formula; space group; method; theoretical band gap [eV]
GeO₄Sr₂; P2₁/c, #14; sX-LDA; 5.23